Calculations on La3NiRh in C2/m with r2SCAN meta-GGA yield an interband imaginary permittivity ε″ at 0.5 eV of 69, an interband imaginary permittivity ε″ at 0.75 eV of 38, an interband imaginary permittivity ε″ at 1 eV of 32, an interband imaginary permittivity ε″ at 1.25 eV of 28, an interband imaginary permittivity ε″ at 1.5 eV of 24 and an interband imaginary permittivity ε″ at 2 eV of 19.
Calculations on Al10Sr7 in R-3m with r2SCAN meta-GGA yield an interband imaginary permittivity ε″ at 0.5 eV of 51, an interband imaginary permittivity ε″ at 0.75 eV of 40, an interband imaginary permittivity ε″ at 1 eV of 36, an interband imaginary permittivity ε″ at 1.25 eV of 27, an interband imaginary permittivity ε″ at 1.5 eV of 21 and an interband imaginary permittivity ε″ at 2 eV of 20.
Calculations on Sc6GaP2Se3 in C2/m with r2SCAN meta-GGA yield an interband imaginary permittivity ε″ at 3 eV of 8.2 and an interband imaginary permittivity ε″ at 5 eV of 8.6.
Calculations on Ga3Ir2Rh in P4/mmm with r2SCAN meta-GGA yield an interband imaginary permittivity ε″ at 3 eV of 13 and an interband imaginary permittivity ε″ at 5 eV of 6.0.
Calculations on InTi2Zn in I4/mmm with r2SCAN meta-GGA yield an interband imaginary permittivity ε″ at 3 eV of 15 and an interband imaginary permittivity ε″ at 5 eV of 12.
Calculations on K3Po2S in P-62m with r²SCAN+rVV10 yield an interband imaginary permittivity ε″ at 3 eV of 0.21 and an interband imaginary permittivity ε″ at 5 eV of 3.9.
With r2SCAN meta-GGA, we obtain for BiMg2Pd4Sn in R-3m an interband imaginary permittivity ε″ at 0.5 eV of 43, an interband imaginary permittivity ε″ at 0.75 eV of 24, an interband imaginary permittivity ε″ at 1 eV of 15, an interband imaginary permittivity ε″ at 1.25 eV of 13, an interband imaginary permittivity ε″ at 1.5 eV of 9.5 and an interband imaginary permittivity ε″ at 2 eV of 11.
Calculations on Ir3PtSi4Sr2 in P-4m2 with r2SCAN meta-GGA yield an interband imaginary permittivity ε″ at 3 eV of 9.1 and an interband imaginary permittivity ε″ at 5 eV of 5.3.
Calculations on CuGaNi in Cm with r2SCAN meta-GGA yield an interband imaginary permittivity ε″ at 0.5 eV of 56, an interband imaginary permittivity ε″ at 0.75 eV of 25, an interband imaginary permittivity ε″ at 1 eV of 15, an interband imaginary permittivity ε″ at 1.25 eV of 10, an interband imaginary permittivity ε″ at 1.5 eV of 11 and an interband imaginary permittivity ε″ at 2 eV of 9.9.
Calculations on GaPt5Y2 in I4mm with r2SCAN meta-GGA yield an interband imaginary permittivity ε″ at 0.5 eV of 58, an interband imaginary permittivity ε″ at 0.75 eV of 40, an interband imaginary permittivity ε″ at 1 eV of 37, an interband imaginary permittivity ε″ at 1.25 eV of 41, an interband imaginary permittivity ε″ at 1.5 eV of 30 and an interband imaginary permittivity ε″ at 2 eV of 29.
Calculations on Ni2RhPt in P4/mmm with r2SCAN meta-GGA yield an interband imaginary permittivity ε″ at 0.5 eV of 108, an interband imaginary permittivity ε″ at 0.75 eV of 62, an interband imaginary permittivity ε″ at 1 eV of 42, an interband imaginary permittivity ε″ at 1.25 eV of 39, an interband imaginary permittivity ε″ at 1.5 eV of 37 and an interband imaginary permittivity ε″ at 2 eV of 25.
Calculations on AlC4Ti3 in Pm-3m with r2SCAN meta-GGA yield an interband imaginary permittivity ε″ at 0.5 eV of 51, an interband imaginary permittivity ε″ at 0.75 eV of 43, an interband imaginary permittivity ε″ at 1 eV of 21, an interband imaginary permittivity ε″ at 1.25 eV of 18, an interband imaginary permittivity ε″ at 1.5 eV of 16 and an interband imaginary permittivity ε″ at 2 eV of 15.